Calculated properties

Formula  Case  Theory  Remark  Result
elemental silicon (Si)  antimony at a substitutional site adjacent to the nitrogen interstitial, charge +1, spin 1/2, about Cs symmetry, nucleus: Sb with 4 Si at 2.57 to 2.67 Å, part of the defect, 3.32 Å from the atom with the most spin  r2SCAN on HSE06 geometries  sensitive to the k-mesh; the isotropic part lacks core polarization; in a test radical the isotropic part was over 25% off the all-electron value  isotropic ¹²¹Sb hyperfine coupling a 734 MHz; axial ¹²¹Sb hyperfine coupling b (A∥ = a + 2b) -37.1 MHz
CH3CH2OH adsorbed on Mo(110) precovered with 1.8 CH2CHCHCH2 per nm²  1.12 nm² cell  rev-vdW-DF2  -  shortest bond from adsorbate O to surface Mo 2.33 Å; C-H bond length within the adsorbate 1.10 Å; C-C bond length within the adsorbate 1.51 Å; C-O bond length within the adsorbate 1.47 Å; O-H bond length within the adsorbate 1.01 Å